## Sr5Sn4O13 [Cmc21]
DFT-PBEsol results
remark: not checked against measurements
static dielectric constant (at 0 K): 16.5